First-principles data

rocksalt-structured ZnO with 8.33% of its cation sites taken by Li and 8.33% by Y, fully relaxed, single Zn40Li4Y4O48 SQS by r2SCAN+rVV10 -> average Bader charge per Zn atom 1.32 e, average Bader charge per Y atom 2.16 e, average Bader charge per Li atom 0.90 e, average Bader charge per O atom -1.36 e
Ca-doped rocksalt ZnO with 41.7% of the cation sites substituted, fully relaxed, single Zn28Ca20O48 SQS by r2SCAN+rVV10 -> average Bader charge per Zn atom 1.28 e, average Bader charge per Ca atom 1.52 e, average Bader charge per O atom -1.38 e
ZB ZnS containing 50% cadmium (cation basis), fully relaxed, single Zn24Cd24S48 SQS by r2SCAN+rVV10 -> average Bader charge per Zn atom 0.97 e, average Bader charge per Cd atom 0.93 e, average Bader charge per S atom -0.95 e
layered h-ZnO (constrained flat) with 4.17 cat.% Na and charge-compensating oxygen vacancies (2.08% of O sites), fully relaxed, single Zn46Na2O47 SQS by r2SCAN+rVV10 -> average Bader charge per Zn atom 1.30 e, average Bader charge per Na atom 0.85 e, average Bader charge per O atom -1.31 e
t-Hf0.5Zr0.5O2:Zn (P42/nmc) with 3.12% Zn on the cation sublattice and 1.56% charge-compensating V_O on the O sublattice, +2% biaxial strain relative to the polar phase's (111) plane, lowest-energy orientation for this phase, one Zr16Hf15ZnO63 SQS cell by r2SCAN+rVV10 (remark: the tetragonal cell is distorted, and is tetragonal only on average) -> average Bader charge per Zn atom 1.36 e, average Bader charge per Hf atom 2.73 e, average Bader charge per Zr atom 2.69 e, average Bader charge per O atom -1.35 e
AlN (wurtzite), Zn content 16.7% and Zr content 16.7% of cation sites, (0001) layer biaxially strained by -1%, one Al32Zn8Zr8N48 quasirandom cell, no configurational averaging by r2SCAN+rVV10 -> average Bader charge per Zn atom 1.08 e